Simulation summary

At the DFT (r2SCAN) level, Sc2HfO5 [C2/c] (no spin) shows a mass density of 6.09 g/cc and an E_coh of 7.35 eV atom⁻¹. At the DFT (r2SCAN) level, the (010) surface of CdZnS2 [Pmc21] shows a specific surface energy of 0.46 J/m². At the DFT (r2SCAN) level, the (111) surface of ScHgAl [F-43m] shows a specific surface energy of 1.10 J/m². At the DFT (r2SCAN) level, CoMnGe2 [P21/m] shows a mass density of 6.88 g/cc, an energy above the lowest-energy combination of other phases of 66 meV atom⁻¹, an E_coh of 4.04 eV atom⁻¹ and a density of states at the Fermi level of 0.18 per eV per atom. At the DFT (r2SCAN) level, Ga2C [P2/m] shows a volume per atom of 16.4 Å3/atom. At the DFT (r2SCAN) level, PdRh3Mn3Hf [R-3m] shows a magnetization M of 1.74 μ_B/atom. According to DFT (r2SCAN), the (100) surface of VRh [P4/mmm] has a specific surface energy of 2.70 J/m². According to DFT (r2SCAN), ScAg3GeO5 [Cm] (spin-unpolarized) has a mass density of 6.56 g/cc and an E_coh of 4.64 eV atom⁻¹. According to r2SCAN+rVV10, Mg2SnMoSe6 [P1] has a mass density of 5.10 g/cc, an energy above the lowest-energy combination of other phases of 58 meV atom⁻¹, an E_coh of 3.82 eV atom⁻¹ and a density of states at the Fermi level of 0.02 per eV per atom. At the DFT (r2SCAN) level, Y2Gd2LaCaKO5Cl6 [Cm] shows a volume per atom of 23.7 Å3/atom. At the r2SCAN+D4 level, antimony (Sb) [Cmce] shows a mass density of 6.25 g/cc, an energy above the lowest-energy combination of other phases of 40 meV atom⁻¹ and a density of states at the Fermi level of 0.07 per eV per atom. Measurements on Sb (α (rhombohedral), R-3m) find a density of 6.697 g/cm³ (299 K). At the r2SCAN+U level, Cr3O5 [C2/c] shows a maximum atomic magnetic moment μ_max of 2.24 μ_B, a magnetization of 1.18 T, an absolute value of the spin polarization at EF of 100 % and a min(E_non-FM) − EFM of 15 meV per magnetic atom. At the r2SCAN+U+rVV10 level, BiMnF6 [C2/m] shows a volume per atom of 12.5 Å3/atom. According to DFT (r2SCAN), Fe6H [P-4m2] has a shear modulus μ of 62 GPa and a Young's modulus of 167 GPa. At the DFT (r2SCAN) level, HfMg4N4 [Pnnm] shows a volume per atom of 12.3 Å3/atom. At the DFT (r2SCAN) level, VFeSi [Pnma] shows a formation energy from the elements of -0.42 eV atom⁻¹. According to r2SCAN+U, SrY2NiO5 [Pna21] has a formation energy from the elements of -3.13 eV atom⁻¹. At the DFT (r2SCAN) level, AgLi2SiO4 [I-42m] shows a mass density of 4.11 g/cc, an energy above the lowest-energy combination of other phases of 70 meV atom⁻¹ and an E_coh of 4.78 eV atom⁻¹. According to r2SCAN+U, MnCu2GeO4 [I-4] has a volume per atom of 12.3 Å3/atom. According to r2SCAN+U, Fe2Cu20O13 [C2] has a computed smallest direct band-gap energy Eg,dir of 1.00 eV. At the hybrid DFT (HSE06) level, CON2S2 [C2/c] shows a computed smallest direct band-gap energy Eg,dir of 1.57 eV. At the DFT (r2SCAN) level, YSr4CsAs4 [P21/m] shows a formation energy from the elements of -1.21 eV atom⁻¹. At the derived from diffusion Monte Carlo on cohesion (with LDA's fixed nodes) and from the RPA on formation and cohesion (on r2SCAN's orbitals) level, BP3O6N2 [C2] shows a cohesive energy missed by the RPA of 0.30 eV atom⁻¹. According to DFT (r2SCAN), Mn3Sc2Si(111) [C2] has a specific surface energy of 1.69 J/m².